Simulation summary

Crystal & Symmetry & Method & Remark & ΔH$_{f}$ [eV/atom] \\
\hline
Hf$_{4}$SnS$_{5}$Se$_{5}$ & #156 & SevenNet-0+D3(BJ) (machine-learned potential) & - & -1.32 \\
HfV$_{2}$C$_{2}$ & #71 & HSE06 & doubtful: it includes the strain energy of another functional's geometry & -0.81 \\
V$_{2}$Fe & #164 & r2SCAN & - & -0.03 \\
Hf8W & I4/mmm & vdW-DF3-opt1 & - & 0.13 \\